Calculated properties

diamond cubic Si (Fd-3m), Al on Si's site next to interstitial Fe, charge 0, spin 3/2, about Cs symmetry, nucleus: Si with 4 Si at 2.35 to 2.39 Å and 1 Fe at 2.80 Å, 2.8 Å from the atom with the most spin
functional: HSE06
remark: the isotropic part lacks core polarization
²⁹Si A-tensor principal component of least magnitude: -4.24 MHz
²⁹Si principal hyperfine coupling constant (intermediate in magnitude): -5.69 MHz
silicon-29 hyperfine interaction along the principal axis of strongest coupling: -6.62 MHz

4H-SiC, magnesium on the silicon site, 4H polytype, charge +1, spin 3/2, on the quasi-cubic site of Si, about C3v symmetry, nucleus: Si with 4 C at 1.86 to 1.90 Å, 1.86 Å from the atom with the most spin, mean of 6 alike
functional: HSE06
remark: the isotropic part lacks core polarization
²⁹Si A-tensor principal component of least magnitude: 7.53 MHz
²⁹Si principal hyperfine coupling constant (intermediate in magnitude): 8.42 MHz
silicon-29 hyperfine interaction along the principal axis of strongest coupling: 8.65 MHz

alpha-quartz SiO2 (P3221), C on O's site next to Mg on Si's site, charge 0, spin 1, about C1 symmetry, nucleus: Si with 3 O at 1.62 Å and 1 C at 1.84 Å, 1.84 Å from the atom with the most spin
functional: HSE06
remark: the ground state is unsure; the isotropic part lacks core polarization
²⁹Si A-tensor principal component of least magnitude: -12.0 MHz
²⁹Si principal hyperfine coupling constant (intermediate in magnitude): -18.9 MHz
silicon-29 hyperfine interaction along the principal axis of strongest coupling: -25.9 MHz

β-Si3N4 (P63/m), Mg on Si's site next to a vacancy of N, charge -2, spin 1/2, on the N site with 3 Si at a mean 1.73 Å, about Cs symmetry, nucleus: Si with 3 N at 1.78 Å, with the most spin
functional: HSE06
remark: the isotropic part lacks core polarization
²⁹Si A-tensor principal component of least magnitude: -810 MHz
²⁹Si principal hyperfine coupling constant (intermediate in magnitude): -811 MHz
silicon-29 hyperfine interaction along the principal axis of strongest coupling: -910 MHz